{"compound": "pristine monoclinic HfO2(-111) slab after swapping 1.5 O atoms per nm² for 2 Cl atoms each", "system": "1.31 nm² cell", "method": "r²SCAN+rVV10", "ΔE_vac vs. the unmodified surface (referenced to the potential deep in the slab) [eV]": 0.60}